DFT results

Crystal, Space group, System, Functional, Remark, Result
L12 Fe3Ga, -, "substitutional niobium on the gallium site, 1 out of 8", DFT-r2SCAN, -, DOS within ~0.4 eV of EF 0.561 states/eV per atom; degree of spin polarisation around EF -42.90 %; net magnetic moment of the simulation cell (spin only) 56.19 μ_B; largest single-site spin moment (m_max) 2.519 μ_B
Hf2V2C3N, Pmmm, "neutral V vacancy (next to 4 C and 2 N), 32-atom cell", DFT-HSE06, -, DOS within ~0.4 eV of EF 0.349 states/eV per atom
cubic Sr2TiAlO6, No. 225, "substitutional barium on the strontium site, 1 out of 8", DFT-r2SCAN, -, DOS within ~0.4 eV of EF 0.485 states/eV per atom
tetragonal BaCu2GaSe4, No. 121, "neutral gallium-on-copper antisite, supercell of 32 atoms", HISS, -, DOS within ~0.4 eV of EF 0.181 states/eV per atom
filled skutterudite BaPt4Ge12, -, "substitutional copper on the platinum site, 1 out of 8", DFT-HSE06, -, DOS within ~0.4 eV of EF 0.403 states/eV per atom
Ni3Cu3S8, R-3m, -, DFT-r2SCAN, -, DOS within ~0.4 eV of EF 0.626 states/eV per atom
TiCoAl, Cmcm, "neutral Ti-on-Al antisite, 36-atom cell", DFT-HSE06, -, DOS within ~0.4 eV of EF 0.405 states/eV per atom
La4RuCu3, Pmm2, -, DFT-HSE06, -, DOS within ~0.4 eV of EF 0.644 states/eV per atom
SrMg11Pt, C2/m, "Ba substituting for Sr, 1 in 4", DFT-HSE06, -, DOS within ~0.4 eV of EF 0.432 states/eV per atom
rhombohedral Ti2RhC, No. 166, -, HSE12s, -, DOS within ~0.4 eV of EF 0.481 states/eV per atom
trigonal VSnS3Te, No. 156, -, optB88-vdW, -, DOS within ~0.4 eV of EF 0.459 states/eV per atom; degree of spin polarisation around EF 66.93 %; largest single-site spin moment (m_max) 1.241 μ_B
tetragonal Pd3Al, No. 140, -, DFT-HSE06, -, DOS within ~0.4 eV of EF 0.334 states/eV per atom
triclinic CaPd2Au10, No. 2, "neutral gold vacancy (14-fold site), supercell of 26 atoms", HSE12s, -, DOS within ~0.4 eV of EF 0.261 states/eV per atom
trigonal Ti5NbCN5, No. 156, "neutral carbon-on-nitrogen antisite (site 5 of 5), supercell of 48 atoms", r2SCAN-L, -, DOS within ~0.4 eV of EF 0.376 states/eV per atom
trigonal Hf4SSe6Te, No. 156, -, MS-PBEl, -, DOS within ~0.4 eV of EF 0.195 states/eV per atom
orthorhombic AuCu2Sn, No. 38, "substitutional lithium on the copper site (site 2 of 3), doped with 6.25% lithium", DFT-r2SCAN, -, DOS within ~0.4 eV of EF 0.281 states/eV per atom
orthorhombic Mg2Cd2S3Te, No. 65, -, mBEEF, -, DOS within ~0.4 eV of EF 0.073 states/eV per atom
cubic CrIr3, No. 221, "substitutional niobium on the iridium site, doped with 8.33% niobium", DFT-PBEsol, -, DOS within ~0.4 eV of EF 0.873 states/eV per atom; degree of spin polarisation around EF 26.21 %; net magnetic moment of the simulation cell (spin only) 4.445 μ_B; largest single-site spin moment (m_max) 1.462 μ_B
Be2Ru, P63/mmc, -, DFT (LDA), -, DOS within ~0.4 eV of EF 0.634 states/eV per atom
Nb3Au, Pm-3n, -, optB88-vdW, "doubtful: the average over energy may be far from the value at the Fermi level itself, and can even change the other way", DOS within ~0.4 eV of EF 1.177 states/eV per atom
hexagonal CaYPd4Al2, No. 187, "substitutional lanthanum on the yttrium site, 1 out of 4", AM05, -, DOS within ~0.4 eV of EF 0.512 states/eV per atom
monoclinic Cu2GeTe3, No. 9, -, DFT-r2SCAN, -, DOS within ~0.4 eV of EF 0.196 states/eV per atom
tetragonal AuCu2Zn, No. 123, "substitutional gallium on the zinc site, 1 out of 8", DFT-PBEsol, -, DOS within ~0.4 eV of EF 0.310 states/eV per atom
GeSi6C6Sn, Cm, "neutral Li interstitial, 42-atom cell", DFT-PBEsol, -, DOS within ~0.4 eV of EF 0.110 states/eV per atom